Calculated properties

formula; symmetry; case; method; remark; result
Rb2Li14Pb3O14; Immm; positive charge carriers (holes); r²SCAN with spin–orbit coupling; -; "thermoelectric power at 600 K and a carrier density of 1e+18 cm⁻³ 812 uV/K; thermoelectric power at 600 K and a carrier density of 1e+19 cm⁻³ 614 uV/K; thermoelectric power at 600 K and a carrier density of 1e+20 cm⁻³ 416 uV/K; thermoelectric power at 600 K and a carrier density of 1e+21 cm⁻³ 226 uV/K"
Tl3VO4; Imm2; -; DFT-r2SCAN; -; "averaged Tl self-IFC 44 N/m; averaged V self-IFC 743 N/m; averaged O self-IFC 186 N/m"
Ca2MgBiN; P4/mmm; -; r²SCAN with spin–orbit coupling; The undoped crystal's own electrons and holes change the coefficient by 10 μV/K or more up to 10²⁰ per cm³ at 300 K, up to 10²⁰ at 600 K and up to 10²⁰ at 900 K, and the second set's often at heavier doping and lower temperature too. Those values hang on the overlap, and on giving electrons and holes the same relaxation time. r2SCAN can close a real gap. HSE06 gives these bands no gap; "number density of carriers of each sign without doping at 300 K 1.8e+19 per cm³; number density of carriers of each sign without doping at 600 K 2.9e+19 per cm³; number density of carriers of each sign without doping at 900 K 4.7e+19 per cm³"
MnSO3; R-3; at 600 K; r²SCAN+U; -; "a-axis κ_ph within one 100 nm crystallite 1.3 W/mK; κ_L ∥ b (within one 100 nm grain) 1.3 W/mK; κ_L ∥ c (within one 100 nm grain) 1.5 W/mK"
monoclinic Cu2SiS3; Cc; at 300 K; DFT-r2SCAN; -; "median mean free path Λ of thermal energy carriers 130 nm; median v_g (heat carriers) 3.0 km/s; median phonon scattering time for heat-carrying modes 37 ps"
LaMoO4; P4/nbm; -; r²SCAN+U; has imaginary modes; "lowest phonon frequency ω_min (imaginary shown as negative) -75 cm^-1; maximum phonon frequency 850 cm^-1; highest LO phonon frequency at Γ 846 cm^-1"
SrNiF6; R-3m; -; r²SCAN+U; -; "percent change in lattice parameter a per 1% change in volume 0.40; percent c-axis strain at 1% volumetric strain 0.21"
BaAl4O7; Pnma; positive charge carriers (holes); HSE06 with spin–orbit coupling; The holes are so heavy that they may hop rather than move in bands, which the calculation assumes; "thermoelectric power at 900 K and a carrier density of 1e+18 cm⁻³ 850 uV/K; thermoelectric power at 900 K and a carrier density of 1e+19 cm⁻³ 652 uV/K; thermoelectric power at 900 K and a carrier density of 1e+20 cm⁻³ 453 uV/K; thermoelectric power at 900 K and a carrier density of 1e+21 cm⁻³ 254 uV/K"
Cu2MoTe4; I-42m; holes; HSE06 with spin–orbit coupling; -; "thermoelectric power at 600 K and a carrier density of 1e+18 cm⁻³ 551 uV/K; thermoelectric power at 600 K and a carrier density of 1e+19 cm⁻³ 362 uV/K; thermoelectric power at 600 K and a carrier density of 1e+20 cm⁻³ 183 uV/K; thermoelectric power at 600 K and a carrier density of 1e+21 cm⁻³ 74 uV/K"
Rb2U2O7; P2_1/c; positive charge carriers (holes); r²SCAN with spin–orbit coupling; -; "thermoelectric power at 900 K and a carrier density of 1e+18 cm⁻³ 756 uV/K; thermoelectric power at 900 K and a carrier density of 1e+19 cm⁻³ 561 uV/K; thermoelectric power at 900 K and a carrier density of 1e+20 cm⁻³ 363 uV/K; thermoelectric power at 900 K and a carrier density of 1e+21 cm⁻³ 167 uV/K"
NbP2S8; P-4n2; -; DFT-r2SCAN; -; static k value 6.3
ordered BaTe0.2S0.8; C2/m; -; r²SCAN+rVV10; -; "square root of the per-axis mean-square displacement (MSD) of Ba at 298 K 0.103 Å; square root of the per-axis mean-square displacement (MSD) of Te at 298 K 0.103 Å; square root of the per-axis mean-square displacement (MSD) of S at 298 K 0.108 Å"
MnInAlTe4; I-4; at 300 K; r²SCAN+rVV10; -; "third-order force as a percentage of the second-order force for classical thermal displacements 20; percentage contribution of four-phonon processes to the scattering of heat-carrying phonons 12; coherence contribution to lattice thermal conductivity in percent 1"
Ag3TaSe4; P-43m; at 300 K; r²SCAN+rVV10; -; "third-order force as a percentage of the second-order force for classical thermal displacements 20; percentage contribution of four-phonon processes to the scattering of heat-carrying phonons 40; coherence contribution to lattice thermal conductivity in percent 4"
ordered In1.5Al0.5O3; R-3; at 600 K; DFT-r2SCAN; -; "a-axis κ_ph within one 100 nm crystallite 4.1 W/mK; κ_L ∥ b (within one 100 nm grain) 4.1 W/mK; κ_L ∥ c (within one 100 nm grain) 3.3 W/mK"
Ag2Al2Te3S; C2; -; r²SCAN+rVV10; -; "percent change in lattice parameter a per 1% change in volume 0.33; per cent change in b-axis length for a unit-cell volume change of 1 per cent 0.22; percent c-axis strain at 1% volumetric strain 0.39"